Simulation summary

When trigonal IrCa2H6 (P-3m1) is calculated with r2SCAN, the atomic volume is 10.7 Å³/atom. We ran DD-r²SCANH with spin-orbit coupling on tetragonal CsBrF (I4/mmm) and found that its DD-r²SCANH E_g(min. direct) − E_g(fundamental) is 0.00 eV. We ran r²SCAN+rVV10, for the best-conducting or the mean polarisation on trigonal Pb4NbSe2 (P3m1) (wavelength: 633, thickness: 10) and found that its E_pl of the lowest plasmon mode (best-conducting or average polarization) is 8.94 eV. We ran r2SCAN on monoclinic AuCuCl4 (C2/c) and found that its electron density-of-states effective mass is 1.35 m_e, its lowest eigenvalue of the electron effective-mass tensor at the r2SCAN level is 0.72 m_e, its largest principal value of the conduction-band effective mass tensor is 2.24 m_e, its energy separation to the next conduction band at the CBM is 0.59 eV, its hole DOS mass is 18.56 m_e and its hole effective mass in the lightest direction is 9.88 m_e. When monoclinic tritin tetraoxide (Sn3O4) (C2/c) is calculated with r2SCAN, the enthalpy of formation is -1.58 eV atom⁻¹. We ran PBEsol on cubic Cd3Ca (Pm-3m) and found that its atomic volume is 23.7 Å³/atom. When orthorhombic PdPt2Si (Cmcm) is calculated with r²SCAN, from the optical spectrum, the intraband plasma energy ħω_p is 5.32 eV. We ran r2SCAN on hexagonal SnPb3SiS7 (P63) and found that its mass density is 5.52 g/cm3, its formation energy with respect to competing phases is 29 meV atom⁻¹ and its cohesive energy (E_coh) is 3.74 eV atom⁻¹.